Computed values

Q: What does transition-state theory on rev-vdW-DF2//r2SCAN+rVV10 give for tetrakis(dimethylamido)hafnium adsorbed on a full inhibitor layer of (dimethylamino)trimethylsilane (bound by SiMe3(NMe2) → SiC3H9* + C2H6N*; 0.8 per nm²) on bare a-HfO2 (1.19 nm² cell) (remark: not checked against measurements; one patch of a glass that a learned potential made; with estimated vibrations)?
A: The Arrhenius activation energy of molecular desorption (250 °C) is 1.34 eV, the log10 of the rate constant of molecular desorption in s⁻¹ (150 °C) is 9.7 and the log10 of the rate constant of molecular desorption in s⁻¹ (250 °C) is 12.8.

Q: What does transition-state theory on r2SCAN+rVV10 give for MoOF4 adsorbed on a full inhibitor layer of aniline (bound by aniline → C6H6N* + ½ H2; 2.7 per nm²), less one molecule per cell, on pristine W(110) (1.48 nm² cell, gas at 10 Pa) (remark: not checked against measurements; with estimated vibrations)?
A: The log10 of the equilibrium fractional coverage by the intact molecule, ignoring reactions (400 °C) is 0.0.

Task: estimate the optB88-vdW//r2SCAN+rVV10 result for the reaction Hf(NMe2)4 → Hf(NMe2)3* + NMe2* (Hf(NMe2)4 = tetrakis(dimethylamido)hafnium) at a full inhibitor layer of octylphosphonic acid (bound by OctPO3H2 → PC8H18O3* + ½ H2; 5.7 per nm²) on pristine Ru(0001) (1.57 nm² cell) (remark: not checked against measurements; a structure isn't fully relaxed; a surface atom is drawn up, over an unknown barrier; from a constrained structure, not a true saddle).
Answer: transition-state energy (relative to the separated reactants) 6.22 eV, activation barrier (from the adsorbed state) 7.02 eV and shift of the transition-state energy by the inhibitor (inhibited less uninhibited surface, each at its best site) 8.78 eV

Task: estimate the rev-vdW-DF2//r2SCAN+rVV10 result for H2O adsorbed on a full inhibitor layer of octylphosphonic acid (bound by OctPO3H2 + OH* → PC8H18O3* + H2O; 4.1 per nm²) on a-SiO2 with a surface OH coverage of 4.1 per nm² (1.45 nm² cell) (remark: r2SCAN+rVV10 missed its lab check on layers' densities and losses; one patch of a glass that a learned potential made; the reference surface relaxed to a lower form; the slab has a lower form).
Answer: molecular adsorption energy (negative if bound) -0.87 eV

Task: estimate the RPBE//r2SCAN+rVV10 result for bis(1-dimethylamino-2-propoxo)copper adsorbed on clean (100)-oriented TiN surface (1.78 nm² cell) (remark: not checked against measurements; the adsorbed molecule has a nearly broken bond).
Answer: molecular adsorption energy (negative if bound) -1.18 eV

Q: What does transition-state theory on rev-vdW-DF2//r2SCAN+rVV10 give for the reaction MoCl5 → MoCl4* + Cl* at a full inhibitor layer of acetic acid (bound by AcOH → C2H3O2* + ½ H2; 6.7 per nm²), less one molecule per cell, on pristine Cu(111) (1.48 nm² cell, gas at 10 Pa) (remark: not checked against measurements; from a constrained structure, not a true saddle; the adsorbed precursor is ionized, so this holds only at about one per cell; the inhibitors move aside, over an unknown barrier; the top may be a constrained point on the way into the layer; with estimated vibrations)?
A: The Arrhenius activation energy of the reaction from the adsorbed state (400 °C) is 0.27 eV.

Task: estimate the transition-state theory on rev-vdW-DF2//r2SCAN+rVV10 result for the reaction Mo(CO)6 → Mo(CO)5* + CO* at a full inhibitor layer of acetic acid (bound by AcOH → C2H3O* + O* + ½ H2; 3.9 per nm²) on pristine Mo(110) (1.54 nm² cell, gas at 10 Pa) (remark: not checked against measurements; from a constrained structure, not a true saddle; other bonds change too; with estimated vibrations).
Answer: log10 of the net rate per site in s⁻¹, ignoring competing reactions (150 °C) -13.1, log10 of the net rate per site in s⁻¹, ignoring competing reactions (250 °C) -11.3 and log10 of the net rate per site in s⁻¹, ignoring competing reactions (350 °C) -10.1

Q: What does transition-state theory on rev-vdW-DF2//r2SCAN+rVV10 (no better than guessing on published processes) give for the initial uptake of (1,3-cyclohexadiene)(methylcyclopentadienyl)iridium with no inhibitor on pristine Cu(111) against a methylated amorphous SiO2 model of SiOCH bearing 2.8 Si-CH3 and 1.4 OH groups per nm² (precursor at 10 Pa) (remark: this method missed its lab check on sticking probabilities; first steps on ideal surfaces, not a film's selectivity; one patch of a glass that a learned potential made; the slab may have a lower form; this approach missed its lab check on selectivity)?
A: The log10 of the uptake rate on Cu(111) over that on SiOCH (150 °C) is 7.4, the log10 of the uptake rate on Cu(111) over that on SiOCH (250 °C) is 4.4 and the log10 of the uptake rate on Cu(111) over that on SiOCH (350 °C) is 3.5.